First-principles data

Q³ α-cristobalite SiO2(101) surface (4.9 SiOH nm⁻²), band of the antisymmetric Hf-Cl stretch of Cl bonded to Hf (mixed with the skeletal bend at Hf bonded to two Cl and three O; 2 modes per cell) at the reacting site after the step O-HfCl3* + iPrOH → O-HfCl2(OiPr)* + HCl (earlier: HfCl4 binds at O-H and loses Cl as HCl), lateral cell size 1.6 nm²; DFT-PBEsol (remark: another conformer than in r2SCAN+rVV10; the product may have lower forms); average interatomic distance in the bonds that stretch: 2.396 Å
clean Si(001)-(2×1) surface, band of the Ge-H stretch of GeH2 bonded to Ge (one mode per cell) at the reacting site after the step Ge2H6(g) → Ge2H5* + H* (at the two atoms of one dimer (bare Ge and bare Ge)), lateral cell size 2.4 nm²; rev-vdW-DF2 (remark: the product may have lower forms); average interatomic distance in the bonds that stretch: 1.549 Å